{"compound": "Cu0.9Ag0.1InTe2", "space_group": "No. 122", "system": "random alloy", "method": "r2SCAN+rVV10", "mixing enthalpy ΔH_mix [meV atom⁻¹]": 1.7, "mixing enthalpy interaction parameter [eV per shared site]": 0.075, "density [g/cm³]": 6.03, "relative volume deviation from Vegard's law [%]": 0.0}